DFT results

## orthorhombic UCrC2 (space group Pnma), boron substitutional on carbon (6-fold site), 1 in every 16 substituted
PET-OMat-S (machine-learned potential) results
substitution energy: 0.78 eV

## monoclinic Sc2CoSiGe (space group C2/m), hafnium substitutional on scandium (6-fold site), 1 in every 12 substituted
GGA-PBEsol results
substitution energy: 0.27 eV

## orthorhombic TaFeAs (space group Pnma), vanadium substitutional on tantalum, 1 in every 8 substituted
r2SCAN+SOC results
remark: doubtful: it includes the strain energy of another functional's geometry
substitution energy: 0.13 eV

## SrNiAs2 (space group C2/c), P substituting for As (4-fold site), 1 in 16
r²SCAN results
substitution energy: -0.12 eV

## W2Ti3V3Si8 (space group Pmm2), Zr substituting for W (next to 6 Si, 2 Ti and 4 W), 1 in 4
r²SCAN results
substitution energy: -0.41 eV

## SrZn5 (space group P6/mmm), Zr substituting for Sr, 1 in 6
r2SCAN+D3(BJ) results
substitution energy: 0.43 eV

## orthorhombic TaO2F (space group Imma), hafnium substitutional on tantalum, 1 in every 8 substituted
GAM results
remark: doubtful: it includes the strain energy of another functional's geometry
substitution energy: 0.28 eV

## trigonal CaZnIn (space group P31m), silver substitutional on zinc, 1 in every 9 substituted
HSE results
remark: doubtful: it includes the strain energy of another functional's geometry
substitution energy: 0.04 eV

## trigonal Fe2Si (space group P-3m1), beryllium substitutional on silicon, 1 in every 12 substituted
r²SCAN results
remark: doubtful: it includes the strain energy of another functional's geometry
substitution energy: 1.03 eV

## CsRbCdHgSb2 (space group P3m1), In substituting for Hg, 1 in 4
HSE results
remark: doubtful: it includes the strain energy of another functional's geometry
substitution energy: 0.57 eV

## 4H-SiC (space group P63mc), Sn substituting for C (site 2 of 2), 1 in 36
MS1 results
remark: doubtful: it includes the strain energy of another functional's geometry
substitution energy: 8.38 eV

## orthorhombic Cs2Li3GaO4 (space group Ibam), nickel substitutional on lithium (site 2 of 2), 1 in every 12 substituted
GGA-PBEsol results
substitution energy: 3.71 eV

## hexagonal Co3Si (space group P63/mmc), magnesium substitutional on silicon, 1 in every 6 substituted
GGA-PBEsol results
substitution energy: 2.89 eV

## trigonal TiCoGe (space group P31m), magnesium substitutional on cobalt, 1 in every 9 substituted
GGA-PBEsol results
substitution energy: 1.02 eV

## Nb4Cu3 (space group Cmmm), Mo substituting for Nb (15-fold site), 1 in 16
r²SCAN results
substitution energy: 0.49 eV

## trigonal HgZn3Se4 (space group P3m1), gallium substitutional on mercury, 1 in every 4 substituted
optPBE-vdW results
remark: doubtful: it includes the strain energy of another functional's geometry
substitution energy: -0.49 eV

## rhombohedral BaCaCuAl (space group R3m), zinc substitutional on aluminum, 1 in every 7 substituted
OFR2 results
remark: doubtful: it includes the strain energy of another functional's geometry
substitution energy: 0.06 eV

## Sc2PBi (space group P63/mmc), As substituting for Bi, 1 in 8
vdW-DF2 results
remark: doubtful: it includes the strain energy of another functional's geometry
substitution energy: -1.33 eV

## Pt3TeSe5, antimony substitutional on tellurium in a sheet, 1 in every 4 substituted
HSE results
remark: doubtful: it includes the strain energy of another functional's geometry
substitution energy: 1.07 eV

## tetragonal MgLaSn2 (space group I-42m), gold substitutional on magnesium, 1 in every 8 substituted
HSE results
substitution energy: 0.20 eV

## trigonal HgTe (space group P3221), arsenic substitutional on mercury, 1 in every 12 substituted
rVV10 results
remark: doubtful: it includes the strain energy of another functional's geometry
substitution energy: 0.77 eV

## Zr4WZn3 (space group P4/mmm), Ni substituting for Zn (next to 1 W, 5 Zn and 8 Zr), 1 in 12
r2SCAN+rVV10 results
substitution energy: 0.34 eV

## CsCl-type CoSi, cadmium substitutional on cobalt, 1 in every 16 substituted
GGA-PBEsol results
substitution energy: 4.66 eV

## CsCl-type NiAl, titanium substitutional on nickel, 1 in every 16 substituted
optB88-vdW results
remark: doubtful: it includes the strain energy of another functional's geometry
substitution energy: 1.76 eV